Calculated properties

C16H16N2O4Zn in P2/c by r2SCAN+rVV10 → ΔE_f -0.27 eV atom⁻¹
Hf2Mn3Fe in R-3m by r²SCAN → unsigned on-site spin magnetic moment (Fe, w/ SOC) 2.23 Bohr magnetons
Nb3V5 in Cmmm by r²SCAN → ΔE_f 0.03 eV atom⁻¹
PtAsBr in P42/mmc by r2SCAN+rVV10 → interband contribution to ε_2 at 0.5 eV 25, interband contribution to ε_2 at 0.75 eV 19, interband contribution to ε_2 at 1 eV 14, interband contribution to ε_2 at 1.25 eV 9.1, interband contribution to ε_2 at 1.5 eV 5.7, interband contribution to ε_2 at 2 eV 5.2
cadmium selenide in Pm-3n by r2SCAN+rVV10 shifted to the HSE06 gap → long-wavelength refractive index 2.27, clamped-ion dielectric permittivity ε(∞) 5.14, optical constant n at 589 nm 2.48, energy at which direct absorption first reaches 1 per micrometre 1.69 eV, calculated onset–gap separation (E_onset − E_gap) 0.02 eV, energy at which direct absorption first reaches 10 per micrometre 2.94 eV; vs experiment: CdSe (P63mc): refractive index = 2.6, electronic permittivity = 6.4
Ti6VBi in Amm2 by r²SCAN → mean Ti Bader volume 15.5 Å³, mean V Bader volume 21.0 Å³, mean Bi Bader volume 30.2 Å³
Li2EuGeSe4 in I-42m by r2SCAN+U → average europium spin moment with its induced spin polarisation included 6.99 Bohr magnetons
Fr2SiS4 in C2/m by HSE06 → calculated smallest direct gap 3.75 eV, calculated energy gap including spin-orbit interaction 3.72 eV, calculated direct band gap with SOC 3.73 eV